According to r²SCAN, MgBCH in Pca21, #29 has a density of 2.09 g/cm³, an energy above competing phases of 20 meV/atom and a cohesive energy of 4.68 eV/atom.

At the GGA-PBEsol level, BaPaP2 in R-3m shows a density of 6.76 g/cm³ and a states at Fermi level of 0.99 per eV per atom.